Simulation summary

formula; space group; system; theory; mean density of states in a window of roughly ±0.4 eV centred on EF [states/eV per atom]
trigonal hafnium zirconium nitride HfZr₇N₄; P3m1; -; r2SCAN+SOC; 0.702
W2B; I4/mcm; Hf substituting for W, 1 in 16; optB88-vdW; 0.513